- AgHgSI in Pmma: r2SCAN+D4 electron DOS mass 0.28 m₀, smallest splitting between the lowest and next conduction bands near the conduction band minimum 0.70 eV, m*e along the lightest axis 0.25 m₀, largest principal value of the conduction-band effective mass tensor 0.37 m₀, splitting between the lowest and next conduction bands at the conduction band minimum 0.80 eV, hole DOS mass 3.72 m₀
- Sb3AsO2S4 in P1: r2SCAN+D4 electron DOS mass 0.83 m₀, smallest splitting between the lowest and next conduction bands near the conduction band minimum 0.27 eV, m*e along the lightest axis 0.17 m₀, largest principal value of the conduction-band effective mass tensor 3.48 m₀, splitting between the lowest and next conduction bands at the conduction band minimum 0.39 eV, hole DOS mass 1.01 m₀